Sc2O2(TeO3) in P21/c, (21-1) surface; DFT (r2SCAN); surface energy γ 0.8 J/m2
MnFe$_2$Ge$_3$(001) surface in Cmmm, no. 65; DFT (r2SCAN); surface energy γ 1.3 J/m2
Nb$_3$N(121) surface in Pnma, no. 62; DFT-LDA; surface energy γ 2.9 J/m2
Mn2Ge in P63/mmc, (0001) surface; DFT (r2SCAN); surface energy γ 1.2 J/m2
NdIr$_2$Zn$_9$(211) surface in I4$_1$/amd, no. 141; DFT (r2SCAN); surface energy γ 1.3 J/m2
In2(CN2)3 in R-3c, (11-20) surface; r²SCAN+rVV10; surface energy γ 0.7 J/m2
CsI$_4$(110) surface in P2$_1$/c, no. 14; r²SCAN+rVV10; surface energy γ 0.2 J/m2
ScIr$_3$B(100) surface in Pm$\bar{3}$m, no. 221; r²SCAN+rVV10; surface energy γ 2.5 J/m2
cubic NiP$_2$(111) surface in Pa$\bar{3}$, no. 205, no spin; DFT (r2SCAN); surface energy γ 1.4 J/m2
LiY3Zn2 in P-3m1, (01-11) surface; DFT (r2SCAN); surface energy γ 1.1 J/m2
hexagonal La$_2$O$_2$S(01$\bar{1}$1) surface; DFT (r2SCAN); surface energy γ 0.6 J/m2
LiCaSb(331) surface in F$\bar{4}$3m, no. 216; r²SCAN+rVV10; surface energy γ 0.6 J/m2
SiC6As2H18Cl4 in P21/c, (011) surface; r²SCAN+rVV10; surface energy γ 0.1 J/m2
CaBiO$_3$(110) surface in P2$_1$/c, no. 14; r²SCAN+rVV10; surface energy γ 1.0 J/m2
Nb$_5$W$_4$(310) surface in I4/mmm, no. 139; DFT (r2SCAN); surface energy γ 3.1 J/m2
ZrFe$_4$Al$_8$(111) surface in I4/mmm, no. 139; DFT (r2SCAN); surface energy γ 1.9 J/m2
Co$_2$Mn$_3$O$_8$(012) surface in Pmn2$_1$, no. 31; DFT (r2SCAN) (remark: may be polar); surface energy γ 1.3 J/m2
Ta$_2$WB$_2$(211) surface in P4/mbm, no. 127; DFT (r2SCAN); surface energy γ 3.6 J/m2
olivine-type CaMgGeO$_4$(010) surface; DFT (r2SCAN); surface energy γ 1.1 J/m2
orthorhombic CaTiO3 in Pnma, (120) surface; DFT (r2SCAN); surface energy γ 1.3 J/m2
SrSc$_2$Te$_4$(100) surface in Pnma, no. 62; r²SCAN+rVV10; surface energy γ 0.5 J/m2
TiIr(110) surface in Cmmm, no. 65; DFT (r2SCAN); surface energy γ 1.9 J/m2
Fe$_4$CoGa$_2$(01$\bar{1}$8) surface in R$\bar{3}$m, no. 166; DFT (r2SCAN); surface energy γ 1.9 J/m2
La$_3$IrPt(100) surface in C2/m, no. 12; DFT (r2SCAN); surface energy γ 0.8 J/m2